When Sc4AlInN6 (Cm) is calculated with PBE, the mean distance from Sc to its 6 nearest neighbours is 2.243 Å and the mean distance from Al to its 6 nearest neighbours is 2.158 Å.
We ran PBEsol on thortveitite-type Sc2Si2O7 and found that its mean distance from Sc to its 6 nearest neighbours is 2.117 Å.
When Sc2GaAlN4 (Cm) is calculated with PBE, the mean distance from Sc to its 6 nearest neighbours is 2.212 Å and the mean distance from Ga to its 6 nearest neighbours is 2.190 Å.
We ran PBEsol on YSc3AlN5 (Cm) and found that its mean distance from Sc to its 6 nearest neighbours is 2.249 Å and its mean distance from Al to its 6 nearest neighbours is 2.201 Å.
When YSc2Al2GaN6 (C2) is calculated with PBE, the mean distance from Sc to its 6 nearest neighbours is 2.236 Å and the mean distance from Al to its 6 nearest neighbours is 2.152 Å.
When Y3ScGaInN6 (Cm) is calculated with PBEsol, the mean distance from Sc to its 6 nearest neighbours is 2.266 Å and the mean distance from Ga to its 6 nearest neighbours is 2.320 Å.
We ran PBEsol on Be2LaScO5 (Cc) and found that its mean distance from Sc to its 6 nearest neighbours is 2.155 Å.
When YSc2Al3N6 (P2/m) is calculated with PBEsol, the mean distance from Sc to its 6 nearest neighbours is 2.188 Å and the mean distance from Al to its 6 nearest neighbours is 2.216 Å.
We ran PBEsol on Sc2GaAl3N6 (C2/m) and found that its mean distance from Sc to its 6 nearest neighbours is 2.182 Å and its mean distance from Ga to its 6 nearest neighbours is 2.140 Å.
We ran PBEsol on Sc2GeSiO7 (Cm) and found that its mean distance from Sc to its 6 nearest neighbours is 2.120 Å.
When ScIn2Cu3O6 (C2/m) is calculated with PBEsol, the mean distance from Sc to its 6 nearest neighbours is 2.126 Å and the mean distance from In to its 6 nearest neighbours is 2.185 Å.
When YScAlN3 (C2/c) is calculated with PBE, the mean distance from Sc to its 6 nearest neighbours is 2.275 Å and the mean distance from Y to its 6 nearest neighbours is 2.347 Å.
We ran PBE on BiSc3Se2Te4 (Pm) and found that its mean distance from Sc to its 6 nearest neighbours is 2.918 Å.
When YScSi2O7 (C2) is calculated with PBE, the mean distance from Sc to its 6 nearest neighbours is 2.136 Å and the mean distance from Y to its 6 nearest neighbours is 2.293 Å.
When YSc3Al2N6 (C2) is calculated with PBE, the mean distance from Sc to its 6 nearest neighbours is 2.247 Å and the mean distance from Y to its 6 nearest neighbours is 2.324 Å.